Computed values

A two-dimensional crystal of monoclinic Mo3S2Se3Te in Cm, no. 8 (1-layer-thick film) was studied in rev-vdW-DF2 (remark: doubtful), where its ionization energy equals 5.1 eV.